Computed values

| formula | space group | theory | formation energy [eV per atom] | measured |
|---|---|---|---|---|
| YAl4N5 | P63mc | r²SCAN | -1.51 | - |
| mercury gallium oxide HgGaO₂ | P1̄, no. 2 | r²SCAN | -1.39 | - |
| sodium lanthanum zirconium oxide NaLaZr₇O₁₆ | R3, no. 146 | r²SCAN | -3.65 | - |
| Tl₂SrSb₄O₁₂ | R3̄, no. 148 | r2SCAN+rVV10 | -1.76 | - |
| Ca12CoMn3Zr16O48 | P1 | r²SCAN | -3.39 | - |
| ZnSi₂N₂ | Cmc2₁, no. 36 | r²SCAN | -0.55 | - |
| K2TlSc3O6 | C2/m | HSEsol | -2.78 | - |
| 3R-tantalum disulfide | - | vdW-DF3-opt2 | -1.14 | TaS2 (phase not stated): formation enthalpy -354 kJ/mol (298.15 K) |
| CaCoPt4AuSn | P4/mmm | r²SCAN | -0.48 | - |
| Sc₃Ta₂InB₈Sb | P3m1, no. 156 | r²SCAN | -0.79 | - |
| Cs₂LiFe(AsO₄)₂ | Pc, no. 7 | r2SCAN+U | -1.85 | - |
| Cu₃TaTeSeS₂ | Cm, no. 8 | HSEsol | -0.64 | - |
| BiSbTe | Pnma, no. 62 | r2SCAN+rVV10 | -0.09 | - |
| lead zirconium oxide Pb₂ZrO₆ | P4₂/mnm, no. 136 | r²SCAN | -1.84 | - |
| actinium rhodium oxide AcRhO₃ | Pnma, no. 62 | r2SCAN+rVV10 | -2.43 | - |
| yttrium gallium telluride YGa₃Te₆ | P3̄1c, no. 163 | r2SCAN+rVV10 | -0.66 | - |
| LiMg3AlTeSe4 | R-3m | r2SCAN+rVV10 | -1.23 | - |
| RbTeOF5 | P1 | r²SCAN | -2.26 | - |
| barium bismuth arsenide Ba₃BiAs₃ | P2₁3, no. 198 | r2SCAN+rVV10 | -1.14 | - |
| RbTi₂(PO₄)₃ | P2₁3, no. 198 | r²SCAN | -2.79 | - |
| Cs₂SnSe₂S | C2/m, no. 12 | r2SCAN+rVV10 | -1.13 | - |
| SrCdGe | Pnma | r2SCAN+rVV10 | -0.58 | - |
| actinium thorium phosphide AcTh₂P₃ | Immm, no. 71 | r²SCAN | -1.72 | - |
| Li3Zn2SbO6 | C2/m | r2SCAN+rVV10 | -1.93 | - |